When Li3N (P6/mmm) is measured, the refractive index is 2.12 (at 589 nm).
Q: What does AM05 give for lithium nitride (Li3N) in P6/mmm, no. 191 (remark: doubtful)?
A: The average high-frequency dielectric constant is 5.940 and the orientationally averaged refractive index in the long-wavelength limit is 2.437.